Calculated properties

| Formula | Space group | Case | Functional | Remark | Effective mass of electrons [m_e] |
|---|---|---|---|---|---|
| Janus SnSSe | P3m1 | sheet, 4 ML | PBE+D3 | - | 0.36 |
| Br1 P1 Ti1 | P3m1 | - | r2SCAN+D3(BJ) | doubtful | 1.12 |
| TaNb3N4 | C2 | - | GGA-PBEsol | doubtful | 0.50 |
| Cl6 La1 Y1 | P-6 | - | r²SCAN | doubtful | 4.49 |
| La1 O8 Ta2 Y1 | C2 | - | GGA-PBEsol | - | 1.35 |
| Ag6Cr2O8BrCl | P4mm | - | LDA | - | 1.74 |
| 1T-GeI2 | - | - | LDA | - | 0.27 |
| Al1 Lu2 O9 Y3 | P31m | - | GGA-PBEsol | doubtful | 0.46 |
| ordered Mo0.25W0.75S3 | P4 | - | r2SCAN+D3(BJ) | - | 0.40 |
| C1 O4 Si1 | C2221 | - | RPBE | - | 0.80 |
| In3GaSe4 | - | sheet | AM05 | - | 0.17 |
| Ge1 Sb2 Se4 | R3m | - | r2SCAN+rVV10 | doubtful | 0.18 |